{"formula": "GaP", "case": "Cd-vacancy pair (Cd(Ga)–V(P)), charge +1, spin 1/2, about Cs symmetry, nucleus: P with 4 Ga at 2.36 to 2.37 Å, 5.8 Å from the atom with the most spin, mean of 2 alike", "xc": "HSE", "remark": "this charge is never the stable one; the isotropic part lacks core polarization", "eigenvalue of A(³¹P) closest to zero [MHz]": 12.6, "³¹P principal hyperfine coupling constant (intermediate in magnitude) [MHz]": 13.0, "strongest principal phosphorus-31 hyperfine coupling [MHz]": 17.5}